First-principles data

With HSE06, we obtain for Pt2NiPdS8 (space group P-1) a theoretical band gap of 0.00 eV. With PBEsol, we obtain for B2PAs (space group R3m, rhombohedral) ((10-10) biaxial strain, ε = +1.2%) a static dielectric constant of 9.8. With PBEsol, we obtain for TiFeCoSi (titanium iron cobalt silicide) (space group P42/mmc, tetragonal) a density of 6.971 g/cm³ and a mean distance to the nearest neighbour of 2.461 Å. With MACE-MPA-0 (machine-learned potential), we obtain for CoCuIn intermetallic (space group I4mm, tetragonal) a lowest optical phonon at the zone centre (negative if imaginary) of 129.7 cm⁻¹.